Computed values

We ran HSE06@PBE on an isolated sheet of Ga6Te3Se2S (remark: doubtful) and found that its ionization potential is 6.0 eV.

We ran HSE06@PBE on a (100)-oriented surface of Ga2AlP3 [Imm2] (5.8 Å film) and found that its ionization potential is 6.0 eV.

We ran PBEsol on the (110) surface of SnSiO4 [C2221] (15.3 Å film) and found that its ionization potential is 8.3 eV.

We ran PBEsol on a (010)-oriented surface of tantalum pentoxide [Pmmn] (6.5 Å film) and found that its ionization potential is 5.6 eV.

We ran revPBE on the (11-20) surface of InAl4Sb5 [R3m] (6.7 Å film) and found that its ionization potential is 4.6 eV.

We ran PBE+D3(BJ) on a sheet of InGaSSe [R3m] (2 layers) (remark: doubtful) and found that its ionization potential is 6.2 eV.

When a sheet of Li3AlGa2S6 [C2] (2 layers) is calculated with LDA, the ionization potential is 6.9 eV.

We ran optB86b-vdW on a (001)-oriented surface of tetragonal scheelite bismuth vanadate (8.7 Å film) and found that its ionization potential is 7.3 eV.

When the (010) surface of CdAs [Pbca] (11.7 Å film) is calculated with PW91, the ionization potential is 4.7 eV.

When the (10-10) surface of Cd6S3TeSe2 [P31m] (6.5 Å film) is calculated with r²SCAN, the ionization potential is 6.0 eV.

We ran HSE06 on a neutral hafnium antisite on the titanium site in a sheet of ordered Hf0.5Ti0.5S2 (36-atom cell) and found that its ionization potential is 6.7 eV.

We ran PBEsol+D3(BJ) on an isolated sheet of CaCdCl4 [C2/m] (1 layer) and found that its ionization potential is 8.1 eV.

We ran PBEsol on a (010)-oriented surface of ordered Sc0.75In0.25N [C2/m] (8.0 Å film) and found that its ionization potential is 3.8 eV.

When the (010) surface of SnGeTe2 [Cm] (8.6 Å film) is calculated with r²SCAN, the ionization potential is 4.6 eV.

When an isolated sheet of boron nitride is calculated with r²SCAN+D3(BJ), the ionization potential is 6.0 eV.

When a (10-10)-oriented surface of wurtzite aluminum arsenide [P6_3mc] (10.5 Å film) is calculated with PBE, the ionization potential is 5.3 eV. As measured, AlAs (F-43m) has an ionisation energy of 6 eV.

We ran PBE on a (001)-oriented surface of HfWO4 [P2_1/c] (7.7 Å film) and found that its ionization potential is 3.9 eV.

When a (11-20)-oriented surface of GaBP2 [P3m1] (5.2 Å film) is calculated with HSE06@PBE, the ionization potential is 5.8 eV.

When a (11-20)-oriented surface of BaHgO2 [R-3m] (4.2 Å film) is calculated with PBEsol+D3(BJ), the ionization potential is 3.8 eV.

When a (0001)-oriented surface of ilmenite-type magnesium metastannate [R-3] (18.8 Å film) is calculated with PBEsol, the ionization potential is 6.2 eV.

When a sheet of SnSSe [Cm] (2 layers) is calculated with PBE+D3(BJ) (remark: doubtful), the ionization potential is 6.0 eV.

When a (11-20)-oriented surface of ScGaZnO4 [R3m] (6.5 Å film) is calculated with r²SCAN, the ionization potential is 6.4 eV.

When a (11-20)-oriented surface of TiSiC2 [P6_3mc] (4.8 Å film) is calculated with optB88-vdW, the ionization potential is 4.4 eV.

We ran PBE0@PBE on a (010)-oriented surface of Ga2AlSb3 [Imm2] (19.5 Å film) and found that its ionization potential is 5.2 eV.